First-principles data

GaTeSiAs [P3m1]
functional: HSE06+D3
calculated band gap: 1.02 eV

Zr<sub>3</sub>Ir<sub>2</sub>PdAl<sub>3</sub>(10-10) surface [P-62m], 18.5-Å-thick slab
functional: BEEF-vdW
work function: 4.12 eV